crystal & symmetry & case & theory & remark & result \\
\hline
Zr$_{4}$Si$_{2}$CN & P-3m1, #164 & on the lattice of Ti4Si2CN & r²SCAN & - & elastic constant C33 608.2 GPa; elastic constant C44 258.3 GPa; Poisson's ratio (Hill average) 0.318; longitudinal speed of sound in a polycrystal 8.967 km/s; transverse speed of sound in a polycrystal 4.631 km/s; elastic Debye temperature 664.2 K \\
AlB2-type plutonium diboride & P6/mmm, #191 & +3% uniaxial strain along [0001] & PET-OMat-S (machine-learned potential) & not the ground state & energy relative to the unstrained cell 5.934 meV/atom; uniaxial stress, positive in tension 5.785 GPa \\
In$_{2}$Al$_{2}$PSb$_{3}$ & P-4m2, #115 & - & N12 & - & transverse speed of sound in a polycrystal 2.459 km/s; elastic Debye temperature 265.0 K \\
Rb$_{2}$KCu$_{3}$Bi$_{2}$ & R-3m, #166 & on the lattice of Rb2KCu3Sb2 & HSE12 & - & onset of strong absorption (10 per μm) 2.376 eV; reflectance at 589 nm 30.92 %; refractive index at 589 nm 3.505; extinction coefficient at 589 nm 0.026; refractive index at 193 nm 1.097; extinction coefficient at 193 nm 1.612 \\
Cu2GaAlSe4 & Aem2 & +3.6% biaxial strain in the (001) plane & GGA-PBEsol & - & energy relative to the unstrained cell 12.48 meV/atom; mean in-plane stress, positive in tension 2.509 GPa \\
Co$_{2}$Ag$_{2}$Cu & R3m, #160 & - & GGA-PBEsol & - & lattice constant a 2.650 Å; lattice constant c 32.73 Å; density 9.938 g/cm³; mean distance to the nearest neighbour 2.582 Å \\
WV$_{2}$S$_{6}$ & C2/m, #12 & - & rev-vdW-DF2 & - & density of states within about 0.2 eV of the Fermi level 0.413 states/eV per atom \\
Rb4IrO4 & C2/m & - & MACE-MPA-0+D3(BJ) (machine-learned potential) & - & volume 21.4 Å³ per atom \\